[DFT (r2SCAN)] YBaPI2 (P-6m2), at 6 GPa: average electron effective mass = 1.38 m₀
[DFT-PBEsol] orthorhombic MnFeCoNi5 (Pmm2, No. 25), +2.4% isotropic strain within the (001) plane: longest Fe–neighbour distance in the first coordination sphere = 2.536 Å, relative change in the (001) interplanar spacing = -2.867 %